Calculated properties

formula, system, functional, remark, result
dissociation of adsorbed SiH2Cl2 into SiH2Cl* and Cl* on Si-terminated TaSi2(10-12) bearing 7.9 CH3O per nm², 1.53 nm² cell, RPBE//rev-vdW-DF2, "the surface itself rearranges; the layer rearranges into a lower form than its reference; an adsorbed state may be short-lived; it may split as it lands; the layer has a lower arrangement that the search missed; the saddle has no imaginary mode on a rigid slab; counts from the reactant's rearranged layer; the top may be too high, as its layer is in a higher form than the reactant's; the search may have missed a lower arrangement of the layer; may include a further rebuilding of the surface; a lower path, on which other bonds change too, may exist; the barrier may be too low, as DFT didn't follow the whole path; the reactant is unbound in this method, so this means little", "forward barrier Ea,fwd, referenced to the adsorbed reactant 2.22 eV"
cyclo[CCH2CH2CHCCHCH2CH]* + * → cyclo[CCHCH2CHCCHCH2CH]* + H* over Pt(111), -, optB88-vdW//rev-vdW-DF2, the same calculation in rev-vdW-DF2 missed its lab check, "forward barrier Ea,fwd, referenced to the adsorbed reactant 0.90 eV"
the reaction Ti(N(CH3)2)4* → Ti(N(CH3)2)3* + N(CH3)2* on Si-terminated C54-TiSi2(111) precovered with 3.9 N(CH3)2 per nm², 1.82 nm² cell, optB88-vdW//rev-vdW-DF2, the same calculation in rev-vdW-DF2 missed its lab check on clean surfaces' barriers; the search may have missed a lower arrangement of the layer, "forward barrier Ea,fwd, referenced to the adsorbed reactant 2.32 eV; Ea,app (from the gas-phase reactant) 1.46 eV"
surface reaction AlH2(N(CH3)3)(ads) → AlH2(ads) + N(CH3)3(ads) on Ni2Al3(10-11) with Al termination, -, RPBE//rev-vdW-DF2, "only an estimate, as no saddle converged", "forward barrier Ea,fwd, referenced to the adsorbed reactant 0.57 eV"
bond scission in CH3CH2CH2CH3* yielding CH3CH2CH2CH2* + H* on Si-terminated HfSi(210) (axes chosen so that b < c < a), -, RPBE//rev-vdW-DF2, "the reactant is unbound in this method, so this means little", "forward barrier Ea,fwd, referenced to the adsorbed reactant 1.26 eV"
CH2NH2* → CHNH2* + H* on the Al-terminated NiAl(100) surface, -, optB88-vdW//rev-vdW-DF2, the same calculation in rev-vdW-DF2 missed its lab check, "forward barrier Ea,fwd, referenced to the adsorbed reactant 1.53 eV"
reaction Rh(acac)(cod)* → Rh(cod)* + acac* on Rh(111) precovered with 5.7 CO per nm², "1.57 nm² cell, acac: acetylacetonate, cod: 1,5-cyclooctadiene", rev-vdW-DF2, this method missed its lab check on clean surfaces' barriers; DFT didn't follow the whole path, "forward barrier Ea,fwd, referenced to the adsorbed reactant 0.42 eV; Ea,app (from the gas-phase reactant) -2.43 eV"
reaction Hf(NH2)(Cp)* → Hf(NH2)* + (Cp)* on Hf/N-terminated HfN(100), -, optB88-vdW//rev-vdW-DF2, "the same calculation in rev-vdW-DF2 missed its lab check; the saddle has no imaginary mode on a rigid slab; close to its periodic image, so may depend on the cell's size; DFT didn't follow the whole path", "forward barrier Ea,fwd, referenced to the adsorbed reactant 1.68 eV"